Simulation summary

Crystal	Space group	System	Functional	Remark	Surface energy [J/m2]
TaMoC2	P63/mmc	(10-12) surface	r2SCAN meta-GGA	-	2.67
CaMoO4	I41/amd	(101) surface	r2SCAN meta-GGA	-	0.54
Ir$_{3}$B	P6$_{3}$/mmc, no. 194	(10$\bar{1}$2) facet	r2SCAN meta-GGA	-	2.31
Ni3Si	P63/mmc	(10-10) surface, no spin	r2SCAN meta-GGA	-	2.07
Ta2NSe	R-3m	(0001) surface	r2SCAN meta-GGA	-	0.05
W$_{3}$Al	Pm$\bar{3}$n, no. 223	(310) facet	r2SCAN meta-GGA	-	3.30
CaP$_{2}$O$_{6}$N$_{2}$H$_{6}$	P2$_{1}$/c, no. 14	(10$\bar{1}$) facet	r2SCAN+rVV10	-	0.77
Ca$_{24}$Mg$_{7}$PtO$_{32}$	C2/m, no. 12	(010) facet	r2SCAN meta-GGA	-	0.79
MgCu$_{2}$Be$_{3}$	P6/mmm, no. 191	(10$\bar{1}$0) facet	r2SCAN meta-GGA	-	1.77
Ag$_{24}$RuSb$_{7}$O$_{32}$	C2, no. 5	(001) facet	r2SCAN meta-GGA	-	0.69
Hg$_{3}$SeS$_{2}$	Cc, no. 9	(101) facet	r2SCAN+rVV10	-	0.35
GeSi$_{7}$	P$\bar{4}$3m, no. 215	(111) facet	r2SCAN meta-GGA	may be polar	1.62
Fe$_{3}$Zn$_{2}$B	P4$_{1}$32, no. 213	(111) facet	r2SCAN meta-GGA	-	2.17
La$_{2}$Au$_{5}$Ge$_{3}$	Ibam, no. 72	(120) facet	r2SCAN meta-GGA	-	0.88
In$_{4}$SnS$_{8}$ (stannum indium sulfide)	R3m, no. 160	(11$\bar{2}$0) facet	r2SCAN+rVV10	-	0.56
SnTe5	P2/m	(100) surface	r2SCAN+rVV10	-	0.34
SbTe$_{3}$	Cmcm, no. 63	(021) facet	r2SCAN+D4	perhaps lowered by a distortion	0.12
RePt	P-6m2	(10-11) surface	r2SCAN meta-GGA	-	2.64
HfW$_{7}$	Im$\bar{3}$m, no. 229	(211) facet	r2SCAN meta-GGA	-	3.50
Ba$_{2}$AuAs	Fm$\bar{3}$m, no. 225	(331) facet	r2SCAN meta-GGA	-	0.54
Mg3ZnS4	P-43m	(110) surface	r2SCAN meta-GGA	-	0.64
MgCd$_{2}$ZnTe$_{4}$	P$\bar{4}$m2, no. 115	(001) facet	r2SCAN meta-GGA	-	0.34
Nd2AlN3	C2/c	(021) surface	r2SCAN meta-GGA	-	1.55
Rb$_{2}$PbTe$_{2}$	Ibam, no. 72	(011) facet	r2SCAN meta-GGA	-	0.15